Task: estimate the MACE-MPA-0+D3(BJ) (machine-learned potential) result for tetragonal ScTaO4 (scandium tantalate) (I-4m2).
Answer: formation energy -3.4 eV/atom

Q: What does DFT (PBEsol) give for FeCoO3 (R-3)?
A: The density of states within about 0.2 eV of the Fermi level is 0.801 states/eV per atom, the spin polarisation near the Fermi level is 7.96 % and the largest spin moment on one atom is 3.150 μB.